DFT results

According to r2SCAN+rVV10, PdH$_2$S$_4$O$_{14}$ (space group #14) has an rms vibrational amplitude of palladium along a single axis at T = 298 K of 0.110 Å, an rms vibrational amplitude of hydrogen along a single axis at T = 298 K of 0.185 Å, an rms vibrational amplitude of sulfur along a single axis at T = 298 K of 0.116 Å and an rms vibrational amplitude of oxygen along a single axis at T = 298 K of 0.144 Å.
According to r2SCAN+rVV10, MgCu₂SiTe₃S (space group Cm) has an rms vibrational amplitude of copper along a single axis at T = 298 K of 0.133 Å, an rms vibrational amplitude of magnesium along a single axis at T = 298 K of 0.130 Å, an rms vibrational amplitude of silicon along a single axis at T = 298 K of 0.098 Å, an rms vibrational amplitude of tellurium along a single axis at T = 298 K of 0.106 Å and an rms vibrational amplitude of sulfur along a single axis at T = 298 K of 0.104 Å.